Calculated properties

| crystal | symmetry | case | functional | remark | result |
|---|---|---|---|---|---|
| SnSi4C5 | Imm2, #44 | - | PET-OMat-S (machine-learned potential) | without LO-TO splitting | top zone-centre optical mode 845 cm^-1 |
| V5RuGa2 | P-4m2 | - | HSEsol | - | electronic density of states near the Fermi level (within about 0.2 eV) 0.744 states/eV per atom |
| Au4Zr2Se3S3 | Cm, #8 | - | DFT-HSE06 | - | calculated Eg 1.33 eV |
| full-Heusler MnCo2Sn | - | under uniaxial strain of -3% in the [110] direction | DFT-HSE06 | doubtful | wavenumber of the lowest-lying optical phonon at the Brillouin zone centre (negative if imaginary) 151.8 cm^-1 |
| BeCd3SeTe3 | Cm, #8 | - | PET-OMAD-S (machine-learned potential) | - | isotropic shear modulus μ (Hill approximation) 14.47 GPa; aggregate Young's modulus Y (VRH) 39.22 GPa; Poisson's ratio (Voigt–Reuss–Hill average) 0.355; polycrystalline longitudinal sound velocity 3.357 km/s; aggregate shear-wave velocity VS 1.591 km/s; elastic Debye temperature θD 172.8 K |
| Hf5Cr | Cmmm, #65 | lattice parameters set to Ti5Cr values | PET-OMat-S (machine-learned potential) | - | wavenumber of the lowest-lying optical phonon at the Brillouin zone centre (negative if imaginary) 65.67 cm^-1 |
| BaGa5 | P6/mmm | - | PET-OMat-S (machine-learned potential) | - | formation energy -0.27 eV atom⁻¹ |
| La4CoIr3Ge4 | I-42m | - | DFT-PBEsol | - | formation energy -0.76 eV atom⁻¹ |
| Ag2PbSnS2Se2 | C2, #5 | - | DD-r2SCANH+SOC | - | calculated Eg 1.15 eV |
| Rb3K2AgSb2 | R-3m | - | revPBE0 | - | isotropic shear modulus μ (Hill approximation) 6.63 GPa; aggregate Young's modulus Y (VRH) 17.14 GPa; C11 27.05 GPa; C12 10.27 GPa; C13 3.82 GPa; C33 33.98 GPa |
| VWRhAu | Pmmm, #47 | - | DFT-PBEsol | - | V/N 14.5 A^3/atom |
| MnSnF6 | P-1 | on the lattice of CuSnF6 | DFT-HSE06 | - | calculated Eg 3.81 eV |